G₀W₀@r2SCAN (with r2SCAN's spin-orbit coupling added) run on glaserite-type Tl2MoO4 finished: theoretical G0W0+SOC direct band gap = 4.94 eV, theoretical ΔE_g (direct minus fundamental, SOC-corrected G0W0) = 0.17 eV
G₀W₀@r2SCAN (with r2SCAN's spin-orbit coupling added) run on Mg1 O6 Te1 Zn2 (space group R3, #146) finished: theoretical G0W0+SOC direct band gap = 4.65 eV, theoretical ΔE_g (direct minus fundamental, SOC-corrected G0W0) = 0.03 eV
G₀W₀@r2SCAN (with r2SCAN's spin-orbit coupling added) run on In1 K1 Te2 (space group I4/mcm, #140) finished: theoretical G0W0+SOC direct band gap = 2.41 eV, theoretical ΔE_g (direct minus fundamental, SOC-corrected G0W0) = 0.36 eV
G₀W₀@r2SCAN (with r2SCAN's spin-orbit coupling added) run on zinc-blende GaP finished: theoretical G0W0+SOC direct band gap = 2.87 eV, theoretical ΔE_g (direct minus fundamental, SOC-corrected G0W0) = 0.48 eV
G₀W₀@r2SCAN (with r2SCAN's spin-orbit coupling added) run on In2 O7 Zn4 (space group P63/mmc, #194) finished: theoretical G0W0+SOC direct band gap = 2.60 eV, theoretical ΔE_g (direct minus fundamental, SOC-corrected G0W0) = 0.01 eV
G₀W₀@r2SCAN run on B2 Li1 Na5 P4 (space group P-1, #2) finished: theoretical G0W0+SOC direct band gap = 3.41 eV, theoretical ΔE_g (direct minus fundamental, SOC-corrected G0W0) = 0.10 eV
G₀W₀@r2SCAN (with r2SCAN's spin-orbit coupling added) run on Au1 Na3 Te2 (space group Ibam, #72) finished: theoretical G0W0+SOC direct band gap = 3.81 eV, theoretical ΔE_g (direct minus fundamental, SOC-corrected G0W0) = 0.34 eV
G₀W₀@r2SCAN (with r2SCAN's spin-orbit coupling added) run on Br1 Cs2 I5 (space group P21/m, #11) finished: theoretical G0W0+SOC direct band gap = 3.42 eV, theoretical ΔE_g (direct minus fundamental, SOC-corrected G0W0) = 0.00 eV
G₀W₀@r2SCAN (with r2SCAN's spin-orbit coupling added) run on Ba2 F1 In1 O3 (space group P4/nmm, #129) finished: theoretical G0W0+SOC direct band gap = 5.02 eV, theoretical ΔE_g (direct minus fundamental, SOC-corrected G0W0) = 0.70 eV
G₀W₀@r2SCAN (with r2SCAN's spin-orbit coupling added) run on Br1 H1 Sr1 (space group P4/nmm, #129) finished: theoretical G0W0+SOC direct band gap = 6.13 eV, theoretical ΔE_g (direct minus fundamental, SOC-corrected G0W0) = 0.00 eV
G₀W₀@r2SCAN (with r2SCAN's spin-orbit coupling added) run on CdSb2O6 (space group P-31m) finished: theoretical G0W0+SOC direct band gap = 4.40 eV, theoretical ΔE_g (direct minus fundamental, SOC-corrected G0W0) = 0.30 eV
G₀W₀@r2SCAN run on LiBe2BS4 (space group Pmn21) finished: theoretical G0W0+SOC direct band gap = 5.35 eV, theoretical ΔE_g (direct minus fundamental, SOC-corrected G0W0) = 0.45 eV
G₀W₀@r2SCAN (with r2SCAN's spin-orbit coupling added) run on Ba2 Ca1 O6 W1 (space group I4/m, #87) finished: theoretical G0W0+SOC direct band gap = 4.80 eV, theoretical ΔE_g (direct minus fundamental, SOC-corrected G0W0) = 0.02 eV
G₀W₀@r2SCAN (with r2SCAN's spin-orbit coupling added) run on I1 Nb1 O2 (space group Ama2, #40) finished: theoretical G0W0+SOC direct band gap = 2.38 eV, theoretical ΔE_g (direct minus fundamental, SOC-corrected G0W0) = 0.15 eV
G₀W₀@r2SCAN run on PbFCl-type CaHCl (space group P4/nmm, #129) finished: theoretical G0W0+SOC direct band gap = 6.45 eV, theoretical ΔE_g (direct minus fundamental, SOC-corrected G0W0) = 0.00 eV
G₀W₀@r2SCAN (with r2SCAN's spin-orbit coupling added) run on matlockite-type CaHBr finished: theoretical G0W0+SOC direct band gap = 6.71 eV, theoretical ΔE_g (direct minus fundamental, SOC-corrected G0W0) = 0.13 eV